First-principles data

Ga2Ni6Sm3 in Im-3m, #229 by DFT-r2SCAN => unscreened intraband plasma energy 2.04 eV, lowest plasmon frequency 14.02 eV, −Re(ε)/Im(ε) at a wavelength of 633 nm 0.57, total solar absorptance of an opaque surface 38 %, visible light transmission (VLT) through a 10 nm film 23 %, average interband dielectric loss factor ε″ over the 800–2500 nm band 48
Sr2AgLiBr6 in R3, #146 by r2SCAN+rVV10 => mn* parallel to the (001) plane 0.39 m_e, conduction-band effective mass along c 0.38 m_e
HgMn(SeCN)4 in I-4 by DFT-r2SCAN => average Bader charge of Hg 0.46 e, average Bader charge of Mn 1.57 e, average Bader charge of C 0.78 e, average Bader charge of N -1.45 e, average Bader charge of Se 0.16 e
Ti2Bi2O7 in C2/m, #12 by DFT-HSE06 => computed smallest valence-to-conduction band separation at the same k-point 3.86 eV, computed band gap including spin-orbit coupling 3.44 eV, computed lowest direct bandgap including spin-orbit interaction 3.44 eV [measured: Ti2Bi2O7 (Fd-3m): band gap = 3.0 eV; Ti2Bi2O7 (pyrochlore, Fd-3m): band gap = 2.8 eV (approximate)]